Calculated properties

transition-state theory on r2SCAN+rVV10 run on amorphous SiO2 with 4.1 OH per nm², reaction O-[C3H9Si]* + HfCp(OMe)3 → O-Hf(C5H5)(OMe)2* + [C3H9Si]OMe (HfCp(OMe)3 = (cyclopentadienyl)trimethoxohafnium) at a full inhibitor layer of (dimethylamino)trimethylsilane (bound by SiMe3(NMe2) + H* → SiC3H9* + C2H7N; 2.8 per nm²), 1.45 nm² cell, gas at 10 Pa (remark: not checked against measurements; one patch of a glass that a learned potential made; the slab has a lower form; with estimated vibrations) finished: log10 of the net rate per site in s⁻¹ at 150 °C, for this reaction in the absence of competing ones = -17.4, log10 of the net rate per site in s⁻¹ at 250 °C, for this reaction in the absence of competing ones = -15.5, log10 of the net rate per site in s⁻¹ at 350 °C, for this reaction in the absence of competing ones = -14.1
transition-state theory on ωB97M-V//r2SCAN+rVV10 run on a-Al₂O₃ with a surface OH coverage of 7.2 per nm², reaction O-H* + Ru(tmm)(CO)3 → O-Ru(CO)3(tmm·H)* (Ru(tmm)(CO)3 = tricarbonyl(trimethylenemethane)ruthenium) at a full inhibitor layer of aniline (bound by aniline + OH* → C6H6N* + H2O; 4.5 per nm²), supercell area 1.11 nm², p_gas = 10 Pa (remark: not checked against measurements; from a constrained structure, not a true saddle; one patch of a glass that a learned potential made; the final products' energy is unknown; the slab has a lower form; with estimated vibrations) finished: log10 of the net rate per site in s⁻¹ at 150 °C, for this reaction in the absence of competing ones = -98.1, log10 of the net rate per site in s⁻¹ at 250 °C, for this reaction in the absence of competing ones = -79.7, log10 of the net rate per site in s⁻¹ at 350 °C, for this reaction in the absence of competing ones = -67.2